Within HSE06 + a hydrogenic model with r²SCAN's band mass, interstitial Ti in FeSi-type RuSi (P213) (remark: an unsure finite-size correction; a lower state may be missing; the guest may have taken a host atom's site; spin-orbit coupling matters here, and is left out; less sure for a partly filled d or f shell; a level near a band edge may be too shallow; this method missed its lab check) is found to have a transition level above valence band (+2/+1) of 0.71 eV and a transition level below conduction band (+2/+1) of 0.04 eV.